Calculated properties

HSE03 predicts that tetragonal Zn₂NiCo (P4/mmm) has a lowest optical phonon at the zone centre (negative if imaginary) of 104.9 cm⁻¹.

LDA gives tetragonal Ca₂NaRbAsSb (P4mm) an energy of formation of -0.8 eV/atom.

rev-vdW-DF2 gives monoclinic AuPS₂ (Pm) (remark: without LO-TO splitting) a top optical phonon of 562 cm-1.

MACE-MPA-0 (machine-learned potential) predicts that rhombohedral Al₆Si₅ (R-3c) (biaxial ε∥ = -1.6%, (0001) plane) has a lowest optical phonon at the zone centre (negative if imaginary) of 62.70 cm⁻¹.